Relaxed structures from a DFT study of the recoil ejection of Mo from the surface of a monolayer of MoS2, then modified (S replaced by Cl: 2.9 per nm²)

They can include metastable forms, forms that only their symmetry keeps from distorting, and reference structures, such as a clean host or a free molecule. Many lattices were held, and may come from another functional. Learned potentials proposed many of the starting structures, and made any amorphous part.

A slab (4 Cl, 16 Mo and 28 S atoms, net moment 2 μB), relaxed in r2SCAN:
48
Lattice="12.6927 0 0 -6.3464 10.9922 0 0 0 17.4" pbc="T T F"
S 1.588 0.946 2.027
S 4.759 0.946 2.027
S 7.934 0.946 2.028
S 11.105 0.946 2.028
S 3.174 3.685 1.972
S 9.519 3.685 1.973
S -1.587 6.364 1.995
S 1.588 6.364 1.995
S 4.759 6.364 1.995
S 7.934 6.363 1.995
S -3.173 9.149 1.986
S 0 9.14 1.997
S 3.173 9.149 1.986
S 6.346 9.14 1.996
S 0 3.713 2.05
S 6.346 3.713 2.051
Mo -1.636 4.537 3.545
Mo 1.637 4.537 3.545
Mo 4.71 4.537 3.546
Mo 7.983 4.537 3.546
Mo -3.173 7.309 3.54
Mo 0 7.299 3.544
Mo 3.173 7.31 3.541
Mo 6.346 7.299 3.544
Mo -4.758 10.06 3.549
Mo -1.589 10.06 3.549
Mo 1.589 10.06 3.549
Mo 4.758 10.06 3.549
Mo 0 1.863 3.587
Mo 3.174 1.893 3.59
Mo 6.346 1.863 3.588
Mo 9.52 1.893 3.591
S 1.587 0.889 5.107
S 4.759 0.888 5.108
S 7.934 0.889 5.108
S 11.106 0.889 5.108
S -1.594 6.392 5.09
S 1.595 6.392 5.09
S 4.752 6.392 5.09
S 7.941 6.392 5.09
S -3.173 9.139 5.099
S 0 9.132 5.096
S 3.174 9.139 5.099
S 6.347 9.132 5.096
Cl 0.001 3.614 5.343
Cl 6.346 3.614 5.344
Cl 3.174 3.565 5.439
Cl 9.52 3.565 5.441
